1. CrB2 (space group R-3m): DFT-r2SCAN density 5.25 g/cm³, energy above competing phases 28 meV/atom, cohesive energy 5.61 eV/atom, states at Fermi level 0.30 per eV per atom; vs lab value: CrB2 (P6/mmm): density 5.2 g/cm³ (ceramic, bulk density)